First-principles data

β-Si3N4(0001) with NH2 and NH coverages of 6.0 and 6.0 nm⁻², band of the rock of NH2 bonded to Si (5 modes per cell) at the reacting site before the step Mo(CO)6 → Mo(CO)5* + CO, A_cell = 1.5 nm² by DFT-PBEsol (remark: such values missed their lab check in r2SCAN+rVV10) -> harmonic wavenumber (intensity-weighted mean) 876 cm-1
O_i point defect near the interface of a-ZrO2 on a-Al2O3, within the a-Al2O3 film, 1.5 Å away from interface no. 1, (1 Al, 3 Zr)-coordinated at net charge +2, (3 Al, 1 Zr)-coordinated at net charge -2 by hybrid DFT (HSE06) (remark: one site in one model; this method missed its lab check) -> isotropic O-17 hyperfine coupling of the atom with the most spin (charge state -1) -56.3 MHz
fourth transition state in the aqueous cleavage of the Si-N bond of SiF3-N(SiH3)2 (a cluster model of silicon nitride) by water, 6 further explicit waters, in pure water, associative path; at this point: Si-N breaks by ωB97M-V/SMD//B3LYP-D4 -> Si-N Wiberg bond order (bond to the leaving group) 0.25, intrinsic atomic orbital charge on the central Si 2.03 e, intrinsic atomic orbital charge on the leaving N -1.14 e
(OH + H)/Si0.5Ge0.5(100) (Si–OH and Ge–H on each dimer, alternate sides of the row), C atom (in C2H6In; bonded to 3 H and In; one of 2 alike) of the adsorbed product of the step O-H* + InMe3 → O-InMe2* + CH4, coverage 0.82 × 10¹⁴ cm⁻² by r2SCAN on r2SCAN+rVV10 geometries (remark: one random arrangement of the alloy; the product may have lower forms) -> Bader charge of C (ground state) -0.40 e, Bader charge of C (with the core hole, counting its charge) -1.21 e, adsorbate's gain of Bader electrons with the core hole (which overstates the charge transfer) 0.17, range of the initial-state C 1s shifts over the like atoms (highest less lowest) 0.19 eV
niobium (Nb) in Im-3m, Ir_{i} diffusion by PBEsol on r2SCAN geometries (remark: not checked against measurements) -> solution energy at the highest saddle (against bulk Ir) 2.36 eV
zircon-type hafnium silicate, substitutional Cu on the Hf site (CuHf), charge 0, spin 3/2, about Cs symmetry, nucleus: O with 1 Si at 1.63 Å, 1 Cu at 1.99 Å and 1 Hf at 2.14 Å, 1.99 Å from the atom with the most spin, mean of 2 alike by r2SCAN on HSE06 geometries (remark: a lower, rearranged state exists; the ground state is unsure; in a test radical the isotropic part was over 25% off the all-electron value) -> isotropic ¹⁷O hyperfine coupling a -21.7 MHz, axial ¹⁷O hyperfine coupling b (A∥ = a + 2b) -13.1 MHz
gas-phase protolysis Mo(CH2CHCH2)Cp(CO)2 + CH3CH(CH3)OH → Mo(CH3CH(CH3)O)Cp(CO)2 + CH3CHCH2 by ωB97X-D3(BJ) -> reaction entropy at 298 K and 1 bar 20.5 J/(mol K), zero-point contribution to the reaction enthalpy -6.2 kJ/mol
amorphous mixed oxide of indium, gallium and zinc in the atomic proportions 2:1:3, O atom (bonded to 2 In and 2 Zn; 3.87 Å from the defect) at interstitial H (charge -1; as H on metal; nearest metals In at 1.9 Å, In at 2.5 Å, In at 2.5 Å, Zn at 2.5 Å and Ga at 2.7 Å) by HSE06 on r2SCAN geometries (remark: such values missed their lab check; a learned potential made the glass; usually not the lowest form at this charge) -> quadrupole coupling C_Q of ¹⁷O -3.17 MHz
amorphous indium gallium oxide with an atomic In:Ga ratio of 1:2, O atom (neighbours Ga at 1.91 Å (which has 4 O), Ga at 1.95 Å (4 O), In at 2.15 Å (5 O); 1.7 Å from the defect) at an O vacancy (charge +2; the missing O was bonded to 1 In and 2 Ga; nearest metals Ga at 1.8 Å, In at 2.1 Å, Ga at 2.6 Å, Ga at 3.2 Å and In at 3.3 Å), broadening of 1 eV, energy axis shifted so the ZnO peak matches experiment by r2SCAN with half a core hole (remark: such values missed their lab check; a learned potential made the glass; includes a lasting rearrangement of the glass) -> onset of the O K-edge absorption (where the cross-section reaches 0.25 Mb) 532.10 eV, centroid of the O K-edge absorption (over 528 to 548 eV) 538.73 eV, peak energy of the O K-edge absorption (1st of 3 peaks) 534.5 eV, peak energy of the O K-edge absorption (2nd of 3 peaks) 537.8 eV, peak energy of the O K-edge absorption (3rd of 3 peaks) 542.7 eV
the reaction CH3CH(CH3)OH* → CH3CH(CH2)OH* + H* on Mo(110) precovered with 2.3 (Cp) per nm², 1.75 nm² cell by harmonic transition-state theory on RPBE//rev-vdW-DF2 (remark: any barrier to entering the layer is left out; may be too fast, as any rise to the separated fragments isn't counted) -> log10 of the reaction probability per collision from the gas (300 °C, if the layer doesn't block it) -16.1
monoclinic zirconia in P2_1/c, defect pair of substitutional Cl on the O site and a F interstitial (Cl_{O}–F_{i}), charge -1, spin 1/2, on the O site with 3 Zr at a mean 2.09 Å, about C1 symmetry, nucleus: Zr with 6 O at 2.12 to 2.30 Å and 1 Cl at 2.48 Å, with the most spin by r2SCAN on HSE06 geometries (remark: hardly checked against measurements for such a metal; the orbital term is left out, and may be large; the isotropic part lacks core polarization; in a test radical the isotropic part was over 25% off the all-electron value) -> axial ⁹¹Zr hyperfine coupling b (A∥ = a + 2b) 8.96 MHz
Ge(100)-(2×1), with one H on each dimer atom, etch step (*Ge)2(*GeH)GeH + HCl(g) → (*Ge)2GeHCl + *GeH2 (HCl breaking the Ge-Ge dimer bond), 1.28 nm² cell by RPBE//r2SCAN+rVV10 (remark: r2SCAN+rVV10 missed its lab check on barriers; a lower path may exist) -> activation barrier (from the adsorbed state) 1.44 eV